Calculated properties

| crystal | symmetry | case | method | remark | result | lab value |
|---|---|---|---|---|---|---|
| pyrite-type GeN2 | - | - | r²SCAN0 | - | theoretical widest gap near the Fermi level 4.897 eV; theoretical gap between filled and empty levels 4.897 eV | - |
| NaLaHf2O6 (sodium lanthanum hafnium oxide) | Imm2 | neutral F interstitial, calculated in a cell of 30 atoms | hybrid DFT (HSE06) | - | theoretical widest gap near the Fermi level 2.950 eV; theoretical gap between filled and empty levels 2.724 eV; net spin moment of the cell 1 μB; largest spin moment on one atom 0.533 μB | - |
| KLi6BiO6 (potassium lithium bismuth oxide) | R-3m | neutral O-site vacancy, calculated in a cell of 28 atoms | HSE12s | - | theoretical widest gap near the Fermi level 2.000 eV; theoretical gap between filled and empty levels 2.000 eV | - |
| Ga5AlAs2Sb4 | Pm | Hg substituting for Al, substitution level 1/4 | hybrid DFT (HSE06) | - | theoretical widest gap near the Fermi level 0.396 eV; theoretical gap between filled and empty levels 0.000 eV | - |
| KGeO6I | P312 | - | CAM-B3LYP | - | theoretical widest gap near the Fermi level 7.727 eV; theoretical gap between filled and empty levels 7.727 eV | - |
| aluminium nitride (AlN) | R3m | As substituting for N (site 2 of 5), substitution level 1/35 | r²SCAN-L | - | theoretical widest gap near the Fermi level 3.314 eV; theoretical gap between filled and empty levels 3.314 eV | undoped AlN (2H, P63mc): band gap 6.2 eV (direct) |
| KMgAgS2 (potassium magnesium silver sulfide) | P2/c | - | DD-r²SCANH | - | theoretical widest gap near the Fermi level 4.354 eV; theoretical gap between filled and empty levels 4.354 eV | - |
| α-rubidium azide | I4/mcm | K substituting for Rb, substitution level 1/8 | DFT (r2SCAN) | - | theoretical widest gap near the Fermi level 4.695 eV; theoretical gap between filled and empty levels 4.695 eV | - |
| Cd3STe2 | P1 | - | DFT (r2SCAN) | - | theoretical widest gap near the Fermi level 0.604 eV; theoretical gap between filled and empty levels 0.604 eV | - |
| SrH2O2 | Pnma | K substituting for Sr, substitution level 1/8 | hybrid DFT (HSE06) | - | theoretical widest gap near the Fermi level 5.328 eV; theoretical gap between filled and empty levels 0.240 eV; net spin moment of the cell 1 μB; largest spin moment on one atom 0.327 μB | - |
| Y2Sc3In2N7 (yttrium scandium indium nitride) | R3m | - | r²SCAN+SOC | - | theoretical widest gap near the Fermi level 1.058 eV; theoretical gap between filled and empty levels 1.058 eV | - |
| Hf2N2O | P21/m | As substituting for N (4-fold site), substitution level 1/16 | DD-r²SCANH+SOC | - | theoretical widest gap near the Fermi level 2.461 eV; theoretical gap between filled and empty levels 2.461 eV | - |
| TiPtS2Se2 | Pm | neutral Pt-site vacancy, calculated in a cell of 24 atoms | hybrid DFT (HSE06) | - | theoretical widest gap near the Fermi level 1.070 eV; theoretical gap between filled and empty levels 1.070 eV | - |
| Na2YScSe4 (sodium yttrium scandium selenide) | P2/m | neutral Sc-site vacancy, calculated in a cell of 32 atoms | DFT (r2SCAN) | doubtful: the moment doesn't fit the electron count, so bands are partly filled on this k-mesh | theoretical widest gap near the Fermi level 1.963 eV; theoretical gap between filled and empty levels 0.000 eV | - |
| Ti5Pt5Ge2Si3 | Imm2 | neutral Ti-site vacancy (site 1 of 3), calculated in a cell of 30 atoms | DFT (r2SCAN) | - | theoretical widest gap near the Fermi level 0.532 eV; theoretical gap between filled and empty levels 0.000 eV | - |
| Ag2CrGaF8 (silver chromium gallium fluoride) | Cmmm | - | vdW-DF-cx | - | theoretical widest gap near the Fermi level 1.479 eV; theoretical gap between filled and empty levels 1.479 eV | - |
| InGa6AlN8 (indium gallium aluminum nitride) | P3m1 | - | B1WC | - | theoretical widest gap near the Fermi level 2.059 eV; theoretical gap between filled and empty levels 2.059 eV | - |
| Mg4Zn4S7Se | P3m1 | Li substituting for Zn (site 4 of 4), substitution level 1/12 | hybrid DFT (HSE06) | - | theoretical widest gap near the Fermi level 3.419 eV; theoretical gap between filled and empty levels 0.000 eV | - |
| BaMnPtO6 | P312 | neutral H interstitial, 27-atom cell | ωB97X | doubtful | theoretical widest gap near the Fermi level 5.684 eV | - |
| BaRuO4F | C2/m | neutral F-site vacancy, calculated in a cell of 28 atoms | DFT (r2SCAN) | - | theoretical widest gap near the Fermi level 1.948 eV; theoretical gap between filled and empty levels 0.000 eV | - |
| AgNCO | P21/m | - | PBEsol0 | - | theoretical widest gap near the Fermi level 5.022 eV; theoretical gap between filled and empty levels 5.022 eV | - |
| Tl2ReCl6 | Fm-3m | Te substituting for Cl, 1 in 24 | hybrid DFT (HSE06) | not the ground state; doubtful: the cell's symmetry or starting geometry may have kept it from a lower structure | theoretical widest gap near the Fermi level 1.041 eV | - |
| Cd4Zn2STe5 | P1 | Mg substituting for Zn (site 1 of 2), substitution level 1/6 | AK13 | - | theoretical widest gap near the Fermi level 1.958 eV; theoretical gap between filled and empty levels 1.958 eV | - |
| BaBOF3 | P21/c | Ge substituting for B, 1 in 8 | DFT (r2SCAN) | doubtful: the cell isn't fully relaxed | theoretical widest gap near the Fermi level 2.939 eV; theoretical gap between filled and empty levels 1.615 eV | - |
| ScGaO3 (scandium gallium oxide) | R3 | - | hybrid DFT (HSE06) | - | theoretical widest gap near the Fermi level 5.807 eV; theoretical gap between filled and empty levels 5.807 eV | - |
| K6Fe2O5 (potassium iron oxide) | Cm | Cl substituting for O (site 2 of 3), substitution level 1/10 | hybrid DFT (HSE06) | - | theoretical widest gap near the Fermi level 2.002 eV; theoretical gap between filled and empty levels 2.002 eV; net spin moment of the cell 1 μB; largest spin moment on one atom 3.417 μB | - |
| BaYCuTe3 (barium yttrium copper telluride) | Cmcm | - | hybrid DFT (HSE06) | - | theoretical widest gap near the Fermi level 1.233 eV; theoretical gap between filled and empty levels 1.233 eV | - |
| RbAg2FeV2O8 | P-3 | neutral native Fe interstitial, calculated in a cell of 42 atoms | hybrid DFT (HSE06) | not the ground state; doubtful | theoretical widest gap near the Fermi level 0.778 eV | - |
| Al2B5N7 | Cm | - | DD-r²SCANH | - | theoretical widest gap near the Fermi level 3.994 eV; theoretical gap between filled and empty levels 3.994 eV | - |
| Mg3Cd2Zn3O8 (magnesium cadmium zinc oxide) | P3m1 | neutral Zn antisite on the Mg site (site 3 of 3), calculated in a cell of 48 atoms | DFT (r2SCAN) | - | theoretical widest gap near the Fermi level 1.039 eV; theoretical gap between filled and empty levels 1.039 eV | - |
| Tl3ClBr2 | C2/m | - | HISS | - | theoretical widest gap near the Fermi level 3.166 eV; theoretical gap between filled and empty levels 3.166 eV | - |
| CdZn5S2Se4 | P3m1 | P substituting for Se (site 1 of 4), substitution level 1/12 | hybrid DFT (HSE06) | - | theoretical widest gap near the Fermi level 2.166 eV; theoretical gap between filled and empty levels 0.000 eV | - |